Computed values

formula	space group	system	method	remark	phonon thermal conductivity at 200 K [W/m-K]	phonon thermal conductivity at 400 K [W/m-K]	phonon thermal conductivity at 600 K [W/m-K]
4H-silicon carbide	P63mc	oxygen interstitial defect (O(i)), 4H polytype, neutral charge state, defect concentration 1 × 10²⁰ cm⁻³, directionally averaged	r2SCAN + T-matrix and Boltzmann transport	this method missed its lab check; rough, as an atom is too loosely held to be harmonic; its structure depends on the supercell's size	471	190	122